Simulation summary

We ran r2SCAN on ordered Al₀.₅In₀.₅O (I4mm, #107) (uniaxial strain ε = -2% along [110]) and found that its lattice constant a is 3.599 Å, its lattice constant c is 9.139 Å, its density is 4.877 g/cm³, its mean distance to the nearest neighbour is 1.968 Å, its shortest distance from Al to its first shell of neighbours is 1.884 Å and its longest distance from Al to its first shell of neighbours is 1.884 Å.